Task: estimate the r²SCAN result for Hf2SnP in P63/mmc.
Answer: theoretical band gap with spin-orbit coupling 0.00 eV

Q: What does HSE give for Cu1 La1 O1 Sb1 in P4/nmm, tetragonal?
A: The theoretical band gap with spin-orbit coupling is 0.00 eV.

Q: What does r²SCAN give for Ca2IrPtSn4 in Amm2?
A: The theoretical band gap with spin-orbit coupling is 0.00 eV.

Q: What does HSE give for Au1 Sb1 Sr1 in P-6m2, hexagonal?
A: The theoretical band gap with spin-orbit coupling is 0.00 eV.

Task: estimate the r²SCAN result for Eu1 Pd2 Th1 in P21/m, monoclinic.
Answer: theoretical band gap with spin-orbit coupling 0.00 eV

Q: What does r²SCAN give for Sc5CoAu2 in Pbam?
A: The theoretical band gap with spin-orbit coupling is 0.00 eV.

Task: estimate the r²SCAN result for Al1 Li2 Pt1 in F-43m, cubic.
Answer: theoretical band gap with spin-orbit coupling 0.00 eV

Q: What does HSE give for sulphotsumoite (Bi3Te2S)?
A: The theoretical band gap with spin-orbit coupling is 0.00 eV.

Task: estimate the r²SCAN result for Au4 Ba3 La1 in Pm, monoclinic.
Answer: theoretical band gap with spin-orbit coupling 0.00 eV

Q: What does HSE give for K2Sc2Bi2S in I4/mmm?
A: The theoretical band gap with spin-orbit coupling is 0.00 eV.

Q: What does r²SCAN give for Ir5 Mg3 Si2 in P4/mbm, tetragonal?
A: The theoretical band gap with spin-orbit coupling is 0.00 eV.

Q: What does r²SCAN give for Co1 Pd1 Ta1 in C2/m, monoclinic?
A: The theoretical band gap with spin-orbit coupling is 0.00 eV.

Q: What does r2SCAN+rVV10 give for Rh2 Te3 Zr1 in P21/m, monoclinic?
A: The theoretical band gap with spin-orbit coupling is 0.00 eV.

Task: estimate the r²SCAN result for Au1 Ge1 In2 Sr1 in I4mm, tetragonal.
Answer: theoretical band gap with spin-orbit coupling 0.00 eV

Task: estimate the r²SCAN result for Au3Zn13 in Amm2.
Answer: theoretical band gap with spin-orbit coupling 0.00 eV

Q: What does HSE give for Bi1 La1 Se1 in I4/mmm, tetragonal?
A: The theoretical band gap with spin-orbit coupling is 0.00 eV.

Task: estimate the r²SCAN result for Ti3V3Sn2 in R32.
Answer: theoretical band gap with spin-orbit coupling 0.00 eV

Q: What does r²SCAN give for Au2 Ba8 In1 in C2/m, monoclinic?
A: The theoretical band gap with spin-orbit coupling is 0.00 eV.

Task: estimate the r²SCAN result for Pt3 Ta1 in Pmmn, orthorhombic.
Answer: theoretical band gap with spin-orbit coupling 0.00 eV

Task: estimate the r²SCAN result for Mn1 Pt4 Zn3 in I4/mmm, tetragonal.
Answer: theoretical band gap with spin-orbit coupling 0.00 eV

Q: What does r²SCAN give for Ni7PdPt3 in P1?
A: The theoretical band gap with spin-orbit coupling is 0.00 eV.

Q: What does r²SCAN give for Ca2 Pt3 Sn1 in R-3m, rhombohedral?
A: The theoretical band gap with spin-orbit coupling is 0.00 eV.

Task: estimate the r²SCAN result for In1 Mg2 Pd4 Sn1 in R-3m, rhombohedral.
Answer: theoretical band gap with spin-orbit coupling 0.00 eV

Q: What does r²SCAN give for Au1 La2 Pd4 Sb3 in P-4m2, tetragonal?
A: The theoretical band gap with spin-orbit coupling is 0.00 eV.